Calculated properties

1. InGa2AlO6 in Cm, +0.5% biaxial strain in the (001) plane: PBEsol longest distance from In to its first shell of neighbours 2.215 Å, strain normal to the (001) plane -0.322 %